α-tungstic oxide (P4/nmm), La incorporated on the W sublattice (LaW), substitution level 1/8
functional: r2SCAN meta-GGA
average bond length at the dopant site (5 nearest neighbors): 2.330 angstrom
change in cell volume per atom: 2.909 %

YB6 (Pm-3m), Al substituting for B, 1 in 24
functional: r2SCAN meta-GGA
average bond length at the dopant site (5 nearest neighbors): 2.011 angstrom
change in cell volume per atom: 6.806 %